Crystal, Symmetry, System, Functional, Remark, Result
wurtzite GaN, P63mc, "K on Ga's site, net spin 1 μB at charge -1 and 0 μB at charge -2", HSE06 + one-dimensional multiphonon theory, "such values missed their lab check badly, and real capture can be far faster", "direct multiphonon electron capture cross-section at 300 K, charge state -1 8.5e-21 cm²; direct multiphonon electron capture cross-section at 150 K, charge state -1 6.1e-22 cm²; direct multiphonon electron capture cross-section at 450 K, charge state -1 5.2e-20 cm²; electron trapping coefficient at 300 K via direct multiphonon emission, trap charge state -1 prior to capture 2.2e-13 cm³/s; local Arrhenius activation energy of the electron-capture cross-section σn at about 300 K, trap charge -1 before capture 0.11 eV"
ZnGaInO4, No. 10, "indium vacancy (V_In), ordered cation arrangement, at the In site with 6 O nearest neighbours, mean distance 2.19 Å, net magnetization 1 μB in charge state -2 and 0 μB in charge state -3", DD-r²SCAN + one-dimensional multiphonon theory with HSE06 coupling, "such values missed their lab check badly, and real capture can be far faster", "direct multiphonon electron capture cross-section at 300 K, charge state -2 1.5e-19 cm²"
4H-SiC, No. 186, "iridium interstitial (Ir_i), net spin moment: 0 μB for charge +3, 1 μB for charge +2", HISS + one-dimensional multiphonon theory with HSE06 coupling, "one charge is never the lowest (negative U); the repulsion is overstated; such values missed their lab check badly, and real capture can be far faster", "hole-capture cross section of the +2 charge state at 300 K, direct multiphonon process 2.3e-23 cm²"
baddeleyite (ZrO2), -, "zirconium-site aluminum (Al_Zr), net spin moment: 2 μB for charge +1, 1 μB for charge 0", DD-r²SCAN + one-dimensional multiphonon theory with HSE06 coupling, "the same atoms are lower as another defect; the host also self-traps holes; from an extrapolated curve; such values missed their lab check badly, and real capture can be far faster", "hole-capture cross section of the 0 charge state at 300 K, direct multiphonon process 1e-14 cm²"
beta-Si3N4, P63/m, "Zn on Si's site, net spin 2 μB at charge 0 and 1 μB at charge -1", HISS + one-dimensional multiphonon theory with HSE06 coupling, "from an extrapolated curve; near or past the s-wave limit, so it only shows fast capture; such values missed their lab check badly, and real capture can be far faster", "hole-capture cross section of the -1 charge state at 300 K, direct multiphonon process 1.9e-12 cm²"
monoclinic HfO2, -, "titanium interstitial (Ti_i), net spin moment: 1 μB for charge -1, 0 μB for charge -2", HSE06 + one-dimensional multiphonon theory, "such values missed their lab check badly, and real capture can be far faster", "direct multiphonon electron capture cross-section at 300 K, charge state -1 7.8e-18 cm²; direct multiphonon electron capture cross-section at 150 K, charge state -1 7.6e-19 cm²; direct multiphonon electron capture cross-section at 450 K, charge state -1 2.4e-17 cm²; electron trapping coefficient at 300 K via direct multiphonon emission, trap charge state -1 prior to capture 7.3e-11 cm³/s; local Arrhenius activation energy of the electron-capture cross-section σn at about 300 K, trap charge -1 before capture 0.08 eV"
C, No. 227, "substitutional iron atom (Fe_C), net spin moment: 0 μB for charge 0, 1 μB for charge -1", HSE06 + one-dimensional multiphonon theory, "the carrier changes its orbital on the way; from an extrapolated curve; other routes probably dominate; such values missed their lab check badly, and real capture can be far faster", "direct multiphonon electron capture cross-section at 300 K, charge state 0 4.9e-23 cm²; direct multiphonon electron capture cross-section at 150 K, charge state 0 1e-23 cm²; direct multiphonon electron capture cross-section at 450 K, charge state 0 4e-22 cm²; electron trapping coefficient at 300 K via direct multiphonon emission, trap charge state 0 prior to capture 8.2e-16 cm³/s; local Arrhenius activation energy of the electron-capture cross-section σn at about 300 K, trap charge 0 before capture 0.11 eV"
diamond cubic Si, Fd-3m, "Rh on Si's site, net spin 1 μB at charge 0 and 0 μB at charge -1", HISS + one-dimensional multiphonon theory with HSE06 coupling, "from an extrapolated curve; such values missed their lab check badly, and real capture can be far faster", "direct multiphonon electron capture cross-section at 300 K, charge state 0 1.2e-15 cm²"
quartz (SiO2), No. 154, "silicon-site tin paired with the oxygen vacancy (Sn_Si–V_O), net spin moment: 0 μB for charge 0, 1 μB for charge -1", r²SCAN + one-dimensional multiphonon theory with HSE06 coupling, "from an extrapolated curve; such values missed their lab check badly, and real capture can be far faster", "direct multiphonon electron capture cross-section at 300 K, charge state 0 2.6e-15 cm²"
β-Ga2O3, C2/m, "Cu on Ga's site, on the Ga site with 6 O neighbours at a mean 2.00 Å, net spin 2 μB at charge 0 and 1 μB at charge -1", r²SCAN + one-dimensional multiphonon theory with HSE06 coupling, "from an extrapolated curve; depends on where the coupling is taken; such values missed their lab check badly, and real capture can be far faster", "direct multiphonon electron capture cross-section at 300 K, charge state 0 1.3e-16 cm²"
zincblende Si0.5Ge0.5, -, "silicon-site palladium (Pd_Si), ordered-alloy cell, N↑ − N↓ equivalent to 1 μB with defect charge +1 and 0 μB with defect charge 0", HISS + one-dimensional multiphonon theory with HSE06 coupling, "the same atoms are lower as another defect; the spin is unsure; a lower electronic state was found; the carrier changes its orbital on the way; from an extrapolated curve; near or past the s-wave limit, so it only shows fast capture; such values missed their lab check badly, and real capture can be far faster", "hole-capture cross section of the 0 charge state at 300 K, direct multiphonon process 1.4e-14 cm²"
α-Al2O3, R-3c, "interstitial Au, net spin 1 μB at charge 0 and 0 μB at charge -1", HSE06 + one-dimensional multiphonon theory, "one charge is never the lowest (negative U); one vibration describes it poorly; depends on where the coupling is taken; such values missed their lab check badly, and real capture can be far faster", "direct multiphonon electron capture cross-section at 300 K, charge state 0 4.9e-17 cm²; direct multiphonon electron capture cross-section at 150 K, charge state 0 4.1e-17 cm²; direct multiphonon electron capture cross-section at 450 K, charge state 0 8.1e-17 cm²; electron trapping coefficient at 300 K via direct multiphonon emission, trap charge state 0 prior to capture 9.3e-10 cm³/s; local Arrhenius activation energy of the electron-capture cross-section σn at about 300 K, trap charge 0 before capture 0.02 eV"